{"formula": "hexagonal indium(I) selenide", "sg": "P6_3/mmc", "case": "Pb replacing In (Pb(In)), substitution level 1/16", "xc": "LDA", "remark": "doubtful: it includes the strain energy of another functional's geometry", "substitution energy [eV]": 0.23}
{"formula": "tetragonal Al2PSb", "sg": "I-42d", "case": "S replacing Sb (S(Sb)), substitution level 1/10", "xc": "HSE06", "theoretical largest energy gap near the Fermi level [eV]": 1.743, "theoretical HOMO-LUMO gap [eV]": 0.000}
{"formula": "trigonal Al3CuY3Si2", "sg": "P31m", "case": "Sn replacing Al (Sn(Al)), substitution level 1/9", "xc": "HSE06", "density of states within about 0.4 eV of the Fermi energy [states/eV per atom]": 0.296}
{"formula": "cubic GaInNi6N", "sg": "F-43m", "xc": "PBEsol+DMFT", "highest long-lived on-site d-electron moment in the paramagnetic (PM) phase [Bohr magnetons]": 0.073, "maximum equal-time d-shell moment [Bohr magnetons]": 1.031, "m*/m_band": 1.441}
{"formula": "rhombohedral vanadium ditelluride", "sg": "R3m", "case": "free-standing 2D crystal, 1 monolayer", "xc": "LDA", "valence band maximum below the vacuum level [eV]": 5.27}
{"formula": "orthorhombic MoWTi2Se8", "sg": "Imm2", "case": "Pb replacing Ti (Pb(Ti)), substitution level 1/4", "xc": "LDA", "remark": "doubtful: it includes the strain energy of another functional's geometry", "substitution energy [eV]": 4.37}
{"formula": "(001) orthorhombic GaTi3 surface", "sg": "Pmmn", "case": "film 10.2 angstroms in thickness", "xc": "r2SCAN", "work function Φ [eV]": 3.95}
{"formula": "orthorhombic CrSeI", "sg": "Pmmn", "case": "free-standing 2D crystal, 1 monolayer", "xc": "r2SCAN+rVV10+SOC", "maximum atom-resolved spin moment [Bohr magnetons]": 3.150, "largest orbital moment magnitude on any atom [Bohr magnetons]": 0.020}
{"formula": "powellite (calcium molybdate)", "case": "Sc replacing Ca (Sc(Ca)), substitution level 1/8", "xc": "SOGGA", "remark": "doubtful: it includes the strain energy of another functional's geometry", "substitution energy [eV]": 0.57}
{"formula": "ErRu2Si2", "sg": "I4/mmm", "case": "(100) surface, 4.1 Å film", "xc": "PBEsol", "E_surf [J m-2]": 2.31}
{"formula": "hexagonal Cu3Pt", "sg": "P6_3/mmc", "xc": "r2SCAN", "V/N [A^3/atom]": 12.5}
{"formula": "LiB6C", "sg": "Amm2", "case": "neutral B vacancy (site 2 of 5), 64-atom cell", "xc": "DD-RSH-CAM", "theoretical largest energy gap near the Fermi level [eV]": 1.064, "theoretical HOMO-LUMO gap [eV]": 1.064, "total magnetization of the cell [Bohr magnetons]": 1, "maximum atom-resolved spin moment [Bohr magnetons]": 0.424}